Computed values

[r²SCAN] Ba3Pd2In9 (Immm): ρλ product along the least favorable axis = 40.5 ×10⁻¹⁶ Ω m²
[r²SCAN] CaFeIrGe₂ (I4̄m2): ΔEf = -0.51 eV/atom
[r²SCAN+rVV10] C6H8CdN10S2 (P21/c): ΔEf = 0.05 eV/atom
[r²SCAN] Fe₆Ge₂B (P6̄2m): average Bader charge of Fe = 0.28 e, average Bader charge of Ge = -0.46 e, average Bader charge of B = -0.76 e